compound & functional & ideal work of separation [J m⁻²] & shortest interatomic distance across the interface [Å] & work function difference (Pd4Se minus HfGe2) [eV] \\
\hline
tetragonal Pd4Se(001) on top of ZrSi2-type HfGe2(010) & r2SCAN+rVV10 & 3.94 & 2.46 & 0.904 \\